Calculated properties

hexagonal NpRhSn (P-62m) was studied in PBE, where its D_calc equals 11.86 g/cm3, its energy relative to competing phases equals -65 meV atom⁻¹, its cohesive energy per atom equals 5.10 eV atom⁻¹ and its total DOS at the Fermi energy equals 1.50 per eV per atom.
Within r2SCAN, hexagonal Ta2CoC (P63/mmc) is found to have a D_calc of 13.48 g/cm3, an energy relative to competing phases of 228 meV atom⁻¹, a cohesive energy per atom of 7.36 eV atom⁻¹ and a total DOS at the Fermi energy of 0.53 per eV per atom.
Within PBE, K2AuBi (Cmcm) is found to have a D_calc of 5.45 g/cm3, an energy relative to competing phases of -41 meV atom⁻¹ and a cohesive energy per atom of 2.27 eV atom⁻¹.
Within r2SCAN+rVV10, orthorhombic CsCrICl2 (Fmmm) is found to have a D_calc of 4.15 g/cm3, an energy relative to competing phases of 61 meV atom⁻¹ and a cohesive energy per atom of 3.28 eV atom⁻¹.
rhombohedral Sc2Co17 (R-3m) was studied in PBE, where its D_calc equals 7.82 g/cm3, its energy relative to competing phases equals 23 meV atom⁻¹, its cohesive energy per atom equals 5.02 eV atom⁻¹ and its total DOS at the Fermi energy equals 1.08 per eV per atom.
trigonal V2ReO6 (P-31m) was studied in r2SCAN, where its D_calc equals 7.07 g/cm3, its energy relative to competing phases equals 39 meV atom⁻¹, its cohesive energy per atom equals 6.04 eV atom⁻¹ and its total DOS at the Fermi energy equals 0.37 per eV per atom.
orthorhombic YScCo2Ge4 (Pmma) was studied in r2SCAN, where its D_calc equals 6.65 g/cm3, its energy relative to competing phases equals 53 meV atom⁻¹, its cohesive energy per atom equals 4.66 eV atom⁻¹ and its total DOS at the Fermi energy equals 0.43 per eV per atom.
Within r2SCAN, orthorhombic Li7Ni2Rh5B4 (Amm2) is found to have a D_calc of 5.75 g/cm3, an energy relative to competing phases of 12 meV atom⁻¹, a cohesive energy per atom of 4.40 eV atom⁻¹ and a total DOS at the Fermi energy of 0.28 per eV per atom.